- N(CH3)3_ads on molybdenum (110): rev-vdW-DF2 (remark: this method missed its lab check) adsorption energy, with more negative values meaning stronger binding -1.18 eV, E_f [CH4(g)/NH3(g)/H2(g) reference] 1.45 eV